With r2SCAN, we obtain for Li2BeSi (F-43m) a calculated band gap of 0.52 eV.